Computed values

Calculations on V2OH2F2 (space group C2/c) with r2SCAN+rVV10 (remark: doubtful) yield a harmonic mean of the directional hole effective masses of 3.718 m0.
Calculations on Zn2TiO4 (space group P4322) with r2SCAN (remark: doubtful) yield a harmonic mean of the directional hole effective masses of 1.658 m0.